Computed values

TlScMo2O8 (space group P-3m1) was studied in r2SCAN, where its Mo-site Vzz equals 1.65 ×10²¹ V/m², its ηQ(Mo) equals 0.00, its absolute value of the nuclear quadrupole coupling constant of molybdenum equals 0.876 MHz and its highest Mo NQR frequency equals 0.263 MHz.